compound; space group; system; theory; remark; result; experiment
PbFCl; P63/mmc; O substituting for F, 12.5% O; revTPSS; -; "net spin moment of the cell 1 μB; largest spin moment on one atom 0.693 μB"; -
NiAs-type NiS; -; -; PBEsol; -; density of states within about 0.4 eV of the Fermi level 0.705 states/eV per atom; -
TaRuCoAl; P4mm, tetragonal; Ni on the Ru site (NiRu), 1-in-8 replacement; PET-OMat-S (machine-learned potential); -; substitution energy 0.86 eV; -
FeCo3PdNi3; P4mm; -; PBE; -; "density of states within about 0.4 eV of the Fermi level 1.083 states/eV per atom; spin polarisation near the Fermi level -67.69 %; largest spin moment on one atom 2.794 μB"; -
IrCo2; P-3m1, trigonal; neutral H in an interstitial position (H_i), 27-atom host supercell; PBEsol; not the ground state; largest shift of a host atom 0.041 Å; -
W3S5Se; Cm; sheet, 1 layer; HSE06@PBE; -; calculated smallest direct gap 2.372 eV; -
zinc-blende AlAs; F-43m; (110) surface, 16.2 Å film; HSE06@PBE; -; calculated smallest direct gap 2.252 eV; bulk AlAs (F-43m): smallest direct gap 3.0 eV (approximate)
GeSb2Te4; -; neutral Sb-on-Te antisite (SbTe) (next to 3 Ge and 3 Sb) in a sheet, 28-atom host supercell; LDA; doubtful; work function 5.31 eV; -
Mg2CdZnO4; Amm2; (010) surface, 16.0 Å film; PBE; -; ionization potential 5.60 eV; -
TiN (110); -; film 8.9 angstroms in thickness; PBE; -; work function 3.03 eV; TiN (Fm-3m): work function 4.7 eV
Al2PSb; R3m; -; PET-OMat-S (machine-learned potential); -; highest zone-centre vibration of the computed cell 405.1 cm⁻¹; -
ZnSnN2 (100); Pca21, orthorhombic; film 14.8 angstroms in thickness; r2SCAN; -; ionization potential 5.15 eV; -
Ti3MoN2 (010); Imm2, orthorhombic; film 6.2 angstroms in thickness; r2SCAN; -; "mean distance to the nearest neighbour 2.014 Å; distance between the film's outermost nuclei 4.403 Å; shortest distance between two atoms 1.945 Å"; -
ordered HgSe0.25Te0.75; Pmm2, orthorhombic; -; Stillinger-Weber (force field); -; "shear modulus (Hill average) 15.11 GPa; Young's modulus (Hill average) 40.69 GPa; Poisson's ratio (Hill average) 0.346; longitudinal speed of sound in a polycrystal 2.811 km/s; transverse speed of sound in a polycrystal 1.362 km/s; elastic Debye temperature 143.2 K"; -
Y3BiO4Cl4; -; 2D sheet; PBEsol; doubtful; electron affinity 2.77 eV; -
BC8 Ge (110); -; slab thickness 7.4 Å, H-passivated; r2SCAN; -; surface energy relative to the bulk and H2 molecules 0.324 J/m²; -
Sc2AlGa3As6; P31m; -; PBEsol; doubtful; mean electronic relative permittivity 11.94; -
PtCoOSe; R3m, rhombohedral; -; PET-MAD-S 1.6 (machine-learned potential); -; volume 13.6 Å³ per atom; -
SnCdTe2 (11-20); R-3m, rhombohedral; film 8.6 angstroms in thickness; LDA; -; density of states within about 0.2 eV of the Fermi level 0.135 states/eV per atom; -
4H-ZnSe; P63mc; (10-10) surface, 10.4 Å film; HSE06@PBE; -; calculated band gap 2.43 eV; bulk ZnSe (cubic, F-43m): band gap 2.67 eV (300 K)
ordered W0.5Mo0.5O3; P4cc, tetragonal; N on the O site (NO) (next to 1 W), 1-in-24 replacement; PBE; doubtful: it includes the strain energy of another functional's geometry; substitution energy 4.65 eV; -
MgHg2Zn3S6; Cm; neutral S vacancy (site 5 of 6), 24-atom cell, from the pure elements; PBE; -; formation energy 1.58 eV; -
BeTiCTe (11-20); R3m, rhombohedral; film 8.4 angstroms in thickness; PBE; doubtful: the cells may differ in a second way, such as a distortion that only some of them made, so their differences needn't come from the stated change; density of states within about 0.2 eV of the Fermi level 0.549 states/eV per atom; -
Mo3B; Cmcm; O substituting for B, 1 in 6; PBE; -; density of states within about 0.4 eV of the Fermi level 0.673 states/eV per atom; -
beta-Li2SO4; P21/c; (100) surface, 8.1 Å film; PBE; -; surface energy 0.28 J/m²; -
WMoN (110); P2/m, monoclinic; film 7.4 angstroms in thickness; PBE; -; work function 4.04 eV; -
TiNiGe2; -; (110) film, about 10 Å thick (on the ordered crystal's own axes), with Pt for the outermost Ni; PBE; -; "mean distance to the nearest neighbour 2.481 Å; height between the outermost atoms 8.148 Å; distance from a replaced site to the nearest atom of the rest of the film 2.516 Å"; -
PdNiSi2; P21/m; (001) surface, 5.8 Å film; PBEsol; -; work function 4.63 eV; -
alpha-cristobalite-like CO2; P41212; (001) surface, 9.9 Å film; PBE; -; "mean distance to the nearest neighbour 1.339 Å; distance between the film's outermost nuclei 9.957 Å; shortest distance between two atoms 1.185 Å"; -
Hf2SnSiO8; P-1; -; SevenNet-l3i5 (machine-learned potential); -; "transverse speed of sound in a polycrystal 3.668 km/s; elastic Debye temperature 541.1 K"; -
Si4C3Ge; Amm2; neutral Cu interstitial, 32-atom cell; r2SCAN; -; largest shift of a host atom 0.901 Å; -
WSiC2; P63mc, hexagonal; neutral Si-on-C antisite (SiC) (next to 1 Si and 3 W), 32-atom simulation cell, with respect to the elemental phases; SevenNet-l3i5 (machine-learned potential); -; formation energy 1.12 eV; -